DFT results

Fe3CoPt5Ni3 in P2/m, monoclinic, neutral platinum-on-nickel antisite (Pt(Ni)) (next to 1 Co, 4 Fe and 7 Pt), 24-atom supercell, referenced to the pure elements by r2SCAN+rVV10 (remark: doubtful: it includes the strain energy of another functional's geometry) → formation energy -0.08 eV
ordered MoS1.5Te0.5 in P3m1, trigonal, neutral sulfur-on-molybdenum antisite (S(Mo)) (next to 3 S and 3 Te), 24-atom supercell, referenced to the pure elements by PBE+D3(BJ) → formation energy 4.10 eV
ordered Hf0.5Ti0.5O2 in Pc, monoclinic, neutral hafnium-on-titanium antisite (Hf(Ti)), 24-atom supercell, referenced to the pure elements by r²SCAN (remark: doubtful: it includes the strain energy of another functional's geometry) → formation energy -1.02 eV
SnGeSi10 in Cm, neutral Si vacancy (site 1 of 10), 36-atom cell, from the pure elements by PET-OMat-S (machine-learned potential) → formation energy 2.51 eV
In2GaN3 in P3m1, trigonal, neutral interstitial gallium (Ga(i)), 36-atom supercell, referenced to the pure elements by PET-OMat-S (machine-learned potential) → formation energy 3.38 eV
ordered Hf0.75Zr0.25O2 in P-4m2, tetragonal, neutral vacancy on the hafnium sublattice (V(Hf)) (site 1 of 2), 48-atom supercell, referenced to the pure elements by MACE-MPA-0 (machine-learned potential) → formation energy 15.99 eV
silicon(IV) selenide in Ibam, orthorhombic, neutral selenium-on-silicon antisite (Se(Si)), supercell of 36 atoms, under silicon-rich conditions by PBEsol+D3(BJ) (remark: doubtful: it includes the strain energy of another functional's geometry) → formation energy 3.23 eV
AlBAs2 in R3m, neutral As-on-Al antisite, 28-atom cell, from the pure elements by PET-OMat-S (machine-learned potential) → formation energy 1.99 eV
Al2CS in R3m, rhombohedral, neutral vacancy on the aluminum sublattice (V(Al)) (3-fold site), 28-atom supercell, referenced to the pure elements by GGA-PBEsol → formation energy 6.07 eV
Ba2ZrSnO6 in Fm-3m, cubic, neutral vacancy on the barium sublattice (V(Ba)), 40-atom supercell, referenced to the pure elements by PW91 (remark: doubtful: it includes the strain energy of another functional's geometry) → formation energy 8.64 eV
IrCuAl2 in Pmmm, orthorhombic, neutral vacancy on the copper sublattice (V(Cu)), -3% biaxial (100) strain, 32-atom supercell, elemental reference states by GGA-PBE → formation energy 0.33 eV
PdNiSi2 in P21/m, monoclinic, neutral interstitial nickel (Ni(i)), 32-atom supercell, referenced to the pure elements by GGA-PBEsol (remark: doubtful: it includes the strain energy of another functional's geometry) → formation energy -0.14 eV
Nb2SSe3 in P3m1, neutral B interstitial, 24-atom cell, from the pure elements by GGA-PBE (remark: doubtful: it includes the strain energy of another functional's geometry) → formation energy 0.62 eV
tetragonal palladous oxide in P42/mmc, tetragonal, neutral interstitial oxygen (O(i)), supercell of 32 atoms, under palladium-rich conditions by GGA-PBE → formation energy 2.82 eV
ordered Ge0.1875Si0.8125 in Cm, monoclinic, neutral vacancy on the germanium sublattice (V(Ge)) (next to 3 Ge and 1 Si), supercell of 32 atoms, under germanium-rich conditions by DFT-LDA (remark: doubtful: it includes the strain energy of another functional's geometry) → formation energy 2.66 eV
ordered Ga0.875Al0.125As in Cm, monoclinic, neutral vacancy on the arsenic sublattice (V(As)) (site 2 of 6), 32-atom supercell, referenced to the pure elements by MACE-MPA-0 (machine-learned potential) → formation energy 2.71 eV